## ScOs2Ga in Fm-3m, (210) surface
r2SCAN results
WF: 3.8 eV

## V₂Au₃N in P3̄m1, trigonal, (0001)-oriented surface
r2SCAN results
surface energy σ: 0.9 J/m^2

## orthorhombic lanthanum tantalate
r²SCAN, quasi-harmonic to first order results
r²SCAN linear thermal expansion coefficient α_c at room temperature: 1.8 ppm/K
experimental value: LaTaO4 (layered perovskite): linear thermal expansion coefficient = 5.33 10⁻⁶/K (dilatometry)

## zinc-blende HgSe in F-43m
r2SCAN results
ΔH_f: -0.3 eV per atom
experimental value: formation enthalpy = -58.6 kJ/mol (sphalerite)

## Ta₂VW₂C₂ in I4/mmm, tetragonal
PBEsol results
mean atomic volume: 13 Å^3/atom

## AuBe₂ in I4/mmm, tetragonal
PBEsol results
modulus of rigidity: 69 GPa
E: 182 GPa

## PbBi₄Ta₂O₁₁Te in P2₁, monoclinic
r2SCAN results
mass per unit volume: 9.31 g/cm^3
cohesion energy: 5.13 eV per atom

## MgBeSi₂N₄ in Pmn2₁, orthorhombic
r2SCAN results
mean atomic volume: 9 Å^3/atom

## BaBe₃O₄ in P6₃22, hexagonal
r2SCAN results
ΔH_f: -2.9 eV per atom

## WAl₂C₂ in P6̄m2, hexagonal
r2SCAN results
total magnetic moment per atom: 0.0 μB per atom

## CdInGaGeN4 in Pc
r2SCAN results
bulk elastic modulus: 165 GPa

## chalcopyrite magnesium silicon nitride, (101)-oriented surface
r2SCAN results
surface energy σ: 2.7 J/m^2

## V₂O₂ClF in I4/m, tetragonal
r²SCAN+U results
remark: the magnetic order is undecided
largest atom-resolved magnetic moment: 1.53 Bohr magnetons
saturation magnetization: 0.55 T
ferromagnetic stabilization energy relative to the lowest competing magnetic order: 0.7 meV per magnetic atom

## Mg3Ga3N5 in P2/m, (001) surface
r2SCAN results
surface energy σ: 0.7 J/m^2

## Rb₄Zn₇Pb₆Sb₁₀ in R3c, rhombohedral
HSE06 results
calculated E_g^dir: 0.73 eV
mass per unit volume: 6.19 g/cm^3
decomposition energy ΔE_d (compound minus competing phases): 35 meV atom⁻¹

## BaSr₂H₆ in P3̄m1, trigonal
HSE06+D3 results
calculated E_g: 1.8 eV

## WB₆O₁₂ in R3̄, rhombohedral
r2SCAN results
bulk elastic modulus: 48 GPa

## TiVC₂ in Pmmn, orthorhombic, (010)-oriented surface
r2SCAN results
surface energy σ: 1.5 J/m^2

## 2H-chromium disulfide
HSE06+D3 results
total magnetic moment per atom: 0.0 μB per atom

## yttrium arsenide in P6₃/mmc, hexagonal, (101̄1)-oriented surface
r2SCAN results
surface energy σ: 1.1 J/m^2

## CsNaSb in C2/m, monoclinic
r²SCAN+rVV10 results
total magnetic moment per atom: 0.0 μB per atom

## Zr4Nb4Ni in C2/m
r²SCAN with the coupling to phonons results
Sommerfeld constant from r2SCAN with any spin-orbit coupling correction included: 64.45 mJ/(mol K²)

## Cu₂ZnO₂ in P4₁2₁2, tetragonal
HSEsol results
calculated E_g^dir: 1.77 eV
mass per unit volume: 6.30 g/cm^3
decomposition energy ΔE_d (compound minus competing phases): 51 meV atom⁻¹

## SrCu₂Ga₈ in I4/mmm, tetragonal, (100)-oriented surface
r2SCAN results
surface energy σ: 0.8 J/m^2